Task: estimate the HSE06+D3(BJ) result for CuO₂F in C222₁ ((001) biaxial strain, ε = -1%) (remark: doubtful).
Answer: calculated bandgap energy 0.4 eV

Task: estimate the rev-vdW-DF2 result for VSeS in Pm (spin-unpolarized).
Answer: calculated bandgap energy 0.0 eV

Task: estimate the rVV10 result for Ti₂ZrMoSe₈ in C2/m ((100) biaxial strain, ε = +1.5%).
Answer: calculated bandgap energy 0.0 eV

Q: What does r2SCAN0 give for Ba2GeTe3 in P-3m1 (on the lattice of Ba2SnTe3)?
A: The calculated bandgap energy is 2.5 eV.

Task: estimate the GW (G0W0 from PBEsol) result for C₅H₁₂N₂S in P2₁/c (P = 1 GPa).
Answer: calculated bandgap energy 6.3 eV

Task: estimate the GW (G0W0 from r2SCAN) result for C₁₈H₁₂ClN₃O₃ in P-1.
Answer: calculated bandgap energy 4.0 eV

Task: estimate the SG4 result for TaNbI6Br2 in C2 (-0.75% uniaxial strain along [010]).
Answer: calculated bandgap energy 0.2 eV

Q: What does MS-B86bl give for NiAs-type MgTe in P63/mmc?
A: The calculated bandgap energy is 1.2 eV.
As measured, MgTe (phase not stated) has a band gap of 3.49 eV.